| Formula | Symmetry | Case | Theory | Remark | Result |
|---|---|---|---|---|---|
| BCCoLa | P4/nmm | - | HSE06 hybrid DFT | doubtful: the cells may be in different spin or electronic states, so their differences needn't come from the stated change | magnetic moment per atom 0.3 μB/atom |
| YCo2Ir3 | Cmmm | - | DFT (PBEsol) | - | cell volume per atom 15 Å³/atom |
| CN2Ti3 | Cmcm | (001) surface, 8.5 Å thick layer | DFT (PBEsol) | - | calculated band gap 0.0 eV |
| I2OTh | R3m | sheet, layer count 2 | rVV10 | - | cleavage energy E_cl 0.3 J m-2 |
| CuPt2 | Cmcm | (001) surface, 3.9 Å thick layer | DFT (PBEsol) | - | E_surf 2.2 J m-2 |
| Ti4CoNiAl5 | Pm | - | DFT (PBEsol) | - | E_f -0.4 eV atom⁻¹ |
| Li2Ba2ZrS5 | C2/m | (010) surface, 4.0 Å film | DFT (PBEsol) | - | ionisation energy 5.3 eV |
| CrCu2GaO4 | C2/m | Cu-site Pb, 1-in-8 replacement | HSE06 hybrid DFT | doubtful: it includes the strain energy of another functional's geometry | substitution energy E_sub 2.0 eV |
| As2InPd7Sb2 | C2/m | - | r2SCAN+D3(BJ) | - | electronic density of states near the Fermi level (within about 0.4 eV) 0.328 states/eV per atom |
| N4TaZr3 | R-3m | neutral N vacancy (next to 6 Zr), 32-atom simulation cell | r2SCAN meta-GGA | - | average outward breathing displacement of the defect's nearest neighbours 0.040 Å; largest atomic shift in the host crystal 0.099 Å |
| Ag3Cd2HgP3S12 | C2 | - | HSE06 hybrid DFT | - | calculated band gap 2.8 eV |
| FeTa2V | P4/mmm | (110) surface, 6.5 Å thick layer | PBEsol+SOC | - | magnetic moment per atom 0.3 μB/atom |
| GaSc4SeTe2 | P2/m | neutral Ga on the Sc site (next to 2 Ga, 1 Se and 3 Te), 32-atom supercell, referenced to the pure elements | r2SCAN+SOC | doubtful: it includes the strain energy of another functional's geometry | formation energy E_f 2.3 eV |
| F2MgMnO8P2V | P-1 | neutral F vacancy, 30-atom supercell, referenced to the pure elements | WC | doubtful: it includes the strain energy of another functional's geometry | formation energy E_f 5.1 eV |
| CCr2N3Ti2 | R-3m | neutral C on the N site (next to 6 Ti), 32-atom supercell, referenced to the pure elements | PET-OMat-S (machine-learned potential) | - | formation energy E_f 1.6 eV |
| Ba4OS3 | P-43m | - | DD-r2SCANH | - | calculated band gap 4.3 eV |
| Bi4O10SiSn | Cm | - | r2SCAN meta-GGA | - | average electron effective mass 0.68 m₀ |
| Mg4O5V | I4/m | - | PBEsol+U | not the ground state | magnetic moment per atom 0.3 μB/atom |
| HgIn4P4S | R3m | S-site Se, 1-in-4 replacement | r2SCAN+D3(BJ)-ATM | - | substitution energy E_sub 0.1 eV |
| CoNi2Ru | P-6m2 | (11-20) surface, 5.1 Å thick layer | HSE06 hybrid DFT | doubtful: the run may have ended in a false, metastable or unconverged electronic or spin state | WF 4.2 eV |
| S10Sn4Ti | P-3m1 | Sn-site In (site 2 of 2), 1-in-16 replacement | rVV10 | - | largest local magnetic moment (spin contribution) 0.118 μB |
| EuI4La | C2/c | Eu-site Hf, 1-in-4 replacement | PET-OMat-S (machine-learned potential) | - | substitution energy E_sub 4.4 eV |
| SiGeO4 | Cmmm | Sb substituting for Si, 1 in 4 | DFT (PBEsol) | - | unit-cell edge length a 6.277 Å; unit cell dimension b 6.251 Å; length of lattice vector c 2.875 Å; mean distance between the dopant and its 6 nearest neighbours 2.029 Å; change in average atomic volume 8.036 % |
| Hf3ScZn8 | P3m1 | neutral Hf vacancy (next to 4 Hf and 12 Zn), 36-atom supercell, referenced to the pure elements | SevenNet-l3i5 (machine-learned potential) | - | formation energy E_f 1.8 eV |